We ran r2SCAN meta-GGA on CeAgCd2 (Fm-3m) and found that its Ce 5d projected DOS at the Fermi level (states/eV per Ce atom) is 0.98, its Ce 4f projected DOS at the Fermi level (states/eV per Ce atom) is 0.22, its Ag 4d projected DOS at the Fermi level (states/eV per Ag atom) is 0.055 and its Cd 4d projected DOS at the Fermi level (states/eV per Cd atom) is 0.008.
When Tl₆MoBr₁₂ (P-1) is calculated with r2SCAN+rVV10, the Tl 6s projected DOS at the Fermi level (states/eV per Tl atom) is 0.12, the Tl 6p projected DOS at the Fermi level (states/eV per Tl atom) is 0.019, the Mo 4d projected DOS at the Fermi level (states/eV per Mo atom) is 1.10 and the Br 4p projected DOS at the Fermi level (states/eV per Br atom) is 0.16.
We ran r2SCAN meta-GGA on TiV₆Sn₆ (P6/mmm) and found that its Ti 3d projected DOS at the Fermi level (states/eV per Ti atom) is 0.66, its V 3d projected DOS at the Fermi level (states/eV per V atom) is 0.60, its Sn 5s projected DOS at the Fermi level (states/eV per Sn atom) is 0.010 and its Sn 5p projected DOS at the Fermi level (states/eV per Sn atom) is 0.086.
We ran r2SCAN meta-GGA on Sr₈AgIn₂ (C2/m) and found that its Sr 4d projected DOS at the Fermi level (states/eV per Sr atom) is 0.45, its Ag 4d projected DOS at the Fermi level (states/eV per Ag atom) is 0.012, its In 5s projected DOS at the Fermi level (states/eV per In atom) is 0.010 and its In 5p projected DOS at the Fermi level (states/eV per In atom) is 0.53.
When LaY₂Mg (P4mm) is calculated with r2SCAN meta-GGA, the La 5d projected DOS at the Fermi level (states/eV per La atom) is 0.89, the La 4f projected DOS at the Fermi level (states/eV per La atom) is 0.091 and the Y 4d projected DOS at the Fermi level (states/eV per Y atom) is 0.82.
We ran r2SCAN meta-GGA on Ti3VMn2 (P4/mmm) and found that its Ti 3d projected DOS at the Fermi level (states/eV per Ti atom) is 0.85, its V 3d projected DOS at the Fermi level (states/eV per V atom) is 0.68 and its Mn 3d projected DOS at the Fermi level (states/eV per Mn atom) is 0.99.
When Sr₅Ag (C2/m) is calculated with r2SCAN meta-GGA, the Sr 4d projected DOS at the Fermi level (states/eV per Sr atom) is 0.68 and the Ag 4d projected DOS at the Fermi level (states/eV per Ag atom) is 0.022.
When BaFeB (P4/nmm) is calculated with r2SCAN+rVV10, the Ba 5d projected DOS at the Fermi level (states/eV per Ba atom) is 0.70, the Fe 3d projected DOS at the Fermi level (states/eV per Fe atom) is 0.87 and the B 2p projected DOS at the Fermi level (states/eV per B atom) is 0.12.
When CsPuSeF₂ (Cmcm) is calculated with r2SCAN+rVV10, the Pu 6d projected DOS at the Fermi level (states/eV per Pu atom) is 0.019, the Pu 5f projected DOS at the Fermi level (states/eV per Pu atom) is 0.13, the Se 4p projected DOS at the Fermi level (states/eV per Se atom) is 0.009 and the F 2p projected DOS at the Fermi level (states/eV per F atom) is 0.00.
We ran r2SCAN+rVV10 on Y₂P (R-3m) and found that its Y 4d projected DOS at the Fermi level (states/eV per Y atom) is 0.74 and its P 3p projected DOS at the Fermi level (states/eV per P atom) is 0.041.
We ran r2SCAN meta-GGA on Ce2VCdAs2O2 (P-4m2) and found that its O 2p projected DOS at the Fermi level (states/eV per O atom) is 0.029.
We ran r2SCAN meta-GGA on Y₄C₂O (Imma) and found that its Y 4d projected DOS at the Fermi level (states/eV per Y atom) is 0.33, its C 2p projected DOS at the Fermi level (states/eV per C atom) is 0.071 and its O 2p projected DOS at the Fermi level (states/eV per O atom) is 0.022.